Calculated properties

orthorhombic As₂SSc₅ (space group Pnma, no. 62) / r2SCAN / formation energy -1.4 eV per atom
tetragonal Ge₂IrLaPd (space group P4/nmm, no. 129) / r2SCAN / interband ε2 (3 eV) 9.5 / interband ε2 (5 eV) 8.3